Computed values

We ran r²SCAN+rVV10 on HfF4 adsorbed on hydroxylated monoclinic HfO2(-111), with 2.3 terminal OH and 2.3 bridging OH per nm² (coverage 0.76 per nm², intact) and found that its net charge of the adsorbed species by Bader partitioning is -0.12 e and its VL shift upon adsorption is 0.80 eV.
When Lu3BC3 [Cmcm] (r2SCAN structure, axes a < b < c) is calculated with LAK + Boltzmann transport with a constant mean free path (remark: the same calculation in r2SCAN missed its lab check), the weak-field ordinary Hall coefficient at 295 K with the magnetic field along the a axis is -29.6 ×10⁻¹⁰ m³/C, the ordinary RH (B ∥ b, B → 0, 295 K) is -26.0 ×10⁻¹⁰ m³/C, the ordinary weak-field Hall coefficient at 295 K with the field along the c axis (negative for electron-like carriers) is 40.5 ×10⁻¹⁰ m³/C and the direction-averaged ordinary low-field Hall coefficient RH at 295 K (negative for electrons) is -5.06 ×10⁻¹⁰ m³/C.
We ran ωB97X-D3(BJ) on the transition state for the gas-phase protolysis reaction HfF4 + HCOOH → Hf(HCOO)F3 + HF (singlet path) and found that its length of the forming H–F bond is 0.99 angstrom and its forming-bond H-F Mayer BO is 0.77.
We ran r²SCAN with semicore states on a Ga atom (bonded to 4 O at 1.81 to 1.92 Å) (the higher in coupling of 2 such) in a-In–Ga–Zn–O with cation ratio In:Ga:Zn = 1:3:2 (defect-free, quenched sample 5) (remark: such values missed their lab check; a learned potential made the glass) and found that its ⁷¹Ga quadrupole coupling C_Q (eQV_zz/h) is 20.8 MHz.
When the reaction BH3(g) → BH2* + H* (dissociative adsorption) at the two atoms of one dimer (bare Si and bare Si) on adsorbate-free 2×1-reconstructed Si(001) surface in a 4-dimer simulation cell (1.18 nm² cell) is calculated with rev-vdW-DF2//r²SCAN+rVV10 (remark: not checked against measurements), the precursor-state adsorption energy before reaction (negative = bound) is -1.96 eV and the energy of reaction, from isolated reactants to product is -1.93 eV.
We ran r2SCAN meta-GGA on an O atom (bonded to 3 Ga; 3.46 Å from the defect) at an O vacancy holding one H (charge +1; as H on metal; the missing O was bonded to 2 In and 1 Ga; nearest metals Ga at 1.7 Å, In at 2.1 Å, In at 3.3 Å, In at 3.5 Å and Ga at 3.6 Å) in a-In–Ga–Zn–O with cation ratio In:Ga:Zn = 2:3:1 (remark: such values missed their lab check; a learned potential made the glass) and found that its ¹⁷O C_Q is 5.57 MHz and its quadrupolar asymmetry parameter ηQ is 0.17.
We ran optB88-vdW//r²SCAN+rVV10 on the reaction Cl* + aniline → NHPh* + HCl on α-cristobalite SiO2(101) with 4.9 Cl per nm² (1.63 nm² cell) (remark: not checked against measurements) and found that its reaction energy with the products still adsorbed, referenced to the separated reactants is -0.36 eV, its ΔE, separated reactants → separated products is -0.01 eV and its gaseous product desorption energy is 0.36 eV.
When the F-transfer step from adsorbed CF3CO to the Ir(211) surface, CF3CO* → CF2CO* + F* is calculated with harmonic transition-state theory on rev-vdW-DF2 (remark: this method missed its lab check on barriers), the log10 of the rate constant of the forward reaction in s⁻¹ at 200 °C is 1.5, the log10 of the rate constant of the forward reaction in s⁻¹ at 300 °C is 3.5, the log10 of the rate constant of the forward reaction in s⁻¹ at 400 °C is 5.0 and the log10 of the reverse rate constant in s⁻¹ at 300 °C, per site at unit coverages is 2.0.
When dissociative electron attachment to gas-phase HfF3(NH3) producing HfF3⁻ and NH3 is calculated with ωB97M-V//ωB97X-D3(BJ) (remark: not checked against measurements), the thermochemical threshold Eth(0 K) is -0.34 eV.
When an In atom (bonded to 5 O; 3.11 Å from the defect) at interstitial H (charge -1; as H on metal; nearest metals Ga at 1.6 Å, In at 2.7 Å, Zn at 2.8 Å, In at 3.1 Å and Ga at 3.5 Å) in a-In–Ga–Zn–O with cation ratio In:Ga:Zn = 2:2:1 is calculated with r2SCAN meta-GGA (remark: not checked against measurements; a learned potential made the glass; usually not the lowest form at this charge; includes a lasting rearrangement of the glass; without the cell's charged background, about 0.2 eV higher per unit of positive charge; with the core hole its sign may differ), the In 1s BE shift (initial state only) vs. mean In BE of the defect-free film is 0.81 eV and the ΔEB(In 1s, initial state) with respect to the same site in the defect-free cell is 0.89 eV.
When the H-transfer step from adsorbed CH3NCH2 to the Co(0001) surface, CH3NCH2* → CH3NCH* + H* is calculated with optB88-vdW//rev-vdW-DF2 (remark: not checked against measurements), the reaction energy E_rxn, non-interacting separate adsorbates is -0.38 eV.
We ran RPBE on diffusion of the Si self-interstitial along the coincidence interface of tetragonal MoSi2(110) with Ti(0001) (matched at 4:9 surface cells, rotated by 0.1°, Ti strained by 2.8% and 2.5%) (remark: the same calculation in r2SCAN missed its lab check; an idealized interface; metastable, as the host can rebuild around the defect; the defect probably lies lower away from the interface) and found that its defect segregation energy with respect to bulk MoSi2 (negative = bound) is -4.59 eV.
When tantalum substituting for zirconium in monoclinic zirconium oxide [No. 14] (in its lowest form at each charge) is calculated with r2SCAN meta-GGA (remark: the supercell may bias an open shell's anisotropy; not checked against measurements), the lowest principal value of the force dipole tensor at defect charge q = 0 (positive when it dilates the crystal) is -6.9 eV, the intermediate eigenvalue of the elastic dipole tensor in charge state 0 (positive for lattice expansion) is -3.6 eV and the largest principal value of the elastic dipole tensor in charge state 0 (positive for lattice expansion) is -0.8 eV.
We ran DFT (PBEsol) on a molybdenum-electrode MIM stack, Mo(110)/a-Al2O3/Mo(110) (remark: one small model of the interface) and found that its areal density of electrons transferred to the electrode (Bader) is -1.94 per nm².
We ran rev-vdW-DF2 on Cl2 adsorbed on bare Al(111) (coverage 0.91 per nm², reacted: split into 2 × Cl (on Al), 1 Cl-Cl bond opened) and found that its shortest Cl(adsorbate)-Al(surface) bond length is 2.19 angstrom.
When a single Mo adatom on a 1-ML pseudomorphic Al overlayer on Ru(0001) is calculated with r²SCAN+rVV10 (remark: functionals disagree on its spin; the added element's arrangement is assumed), the dTS(ad–Al), shortest, lowest-barrier hop is 2.53 angstrom, the elevation above the unadsorbed surface's outermost atom at the activated state of the easiest hop is 2.00 angstrom and the adatom spin moment magnitude (Hirshfeld) at the lowest-barrier hopping saddle point is 3.14 μ_B.
We ran LC-ωPBE-D3(BJ)/SMD//B3LYP-D4 on the reaction in which H3PO4 cleaves the B–O bond of the borosilicate glass model fragment B(OH)2-OSi(OH)3 in an aqueous medium (3 further explicit waters, etchant at 1 mol/L, associative path) (remark: this method missed its lab check) and found that its ΔGRC relative to isolated reactants (T = 25 °C) is 21.7 kJ mol⁻¹, its G_rel of the 1st TS (forming B–O bond, 25 °C, zero at separated reactants) is 38.3 kJ mol⁻¹, its Gibbs free energy of the intermediate (adduct) relative to the separated reactants at 25 °C is 26.5 kJ mol⁻¹, its Gibbs free energy of TS2 (B–O bond cleavage with H transfer) relative to the separated reactants at 25 °C is 48.9 kJ mol⁻¹ and its Gibbs free energy of the product complex relative to the separated reactants at 25 °C is 27.6 kJ mol⁻¹.
When La+V co-substituted ZrO2 with the tetragonal P42/nmc structure (cation-site fractions: 6.25% La, 6.25% V) (stress-free, one quasi-random Zr28La2V2O64 cell) is calculated with HSE06 hybrid DFT (remark: not checked against measurements; the tetragonal cell is distorted, and is tetragonal only on average), the calculated VBM–CBM gap (counting any defect levels) is 4.3 eV.
When the reaction OctPO3H2 → C8H18O3P* + H* (by O-H scission; OctPO3H2 = octylphosphonic acid) on bare Cu(111) (1.48 nm² cell, gas at 10 Pa) is calculated with transition-state theory on r²SCAN+rVV10 (remark: this method missed its lab check on sticking probabilities; assumes that the H is carried off; crowded by its periodic images), the log10 of the site-normalized net reaction rate in s⁻¹ at 150 °C, with competing channels neglected is 4.3, the log10 of the site-normalized net reaction rate in s⁻¹ at 250 °C, with competing channels neglected is 4.2, the log10 of the site-normalized net reaction rate in s⁻¹ at 350 °C, with competing channels neglected is 4.2 and the log10 of the site-normalized net reaction rate in s⁻¹ at 450 °C, with competing channels neglected is 4.1.
We ran CCSD(T)//ωB97X-D3(BJ) on gaseous MoSF4 (name: tetrafluorosulfidomolybdenum) (remark: not checked against measurements) and found that its vertical ionization energy is 12.17 eV, its IE_ad (rearranged cation structure) is 11.24 eV, its VEA is 2.67 eV, its EA (adiabatic) is 3.19 eV and its anion VDE is 3.51 eV.
When the gas-phase dissociative ionization e⁻ + SbOBr3 → SbBr3⁺ + O + 2 e⁻ is calculated with ωB97M-V//ωB97X-D3(BJ) (remark: not checked against measurements), the thermochemical threshold Eth(0 K) is 11.99 eV.
When the gas-phase silylation reaction TiBr4 + Si2Cl6 → Ti(SiCl3)Br3 + SiBrCl3 is calculated with PW6B95-D3(BJ)//ωB97X-D3(BJ) (remark: not checked against measurements), the activation enthalpy at 298 K relative to the separated reactants on the singlet surface is 185.5 kJ mol⁻¹.
When the gas-phase dissociation Mo(CO)4(PMe3)⁺ → Mo(CO)3(PMe3) + CO⁺ is calculated with ωB97M-V//ωB97X-D3(BJ) (remark: not checked against measurements; far from the other functionals), the 0 K dissociation energy is 8.81 eV.
We ran HSE06 on r²SCAN geometries on an O atom (bonded to 3 In; 2.79 Å from the defect) at an O vacancy holding two H (charge +2; as one H on metal and a hydroxyl; the missing O was bonded to 3 In; nearest metals In at 2.1 Å, In at 2.1 Å, In at 2.3 Å, In at 3.4 Å and In at 3.6 Å) in a-In-Zn-O (cation ratio In:Zn = 5:1) (remark: such values missed their lab check; a learned potential made the glass; includes a lasting rearrangement of the glass) and found that its ¹⁷O C_Q is 5.83 MHz.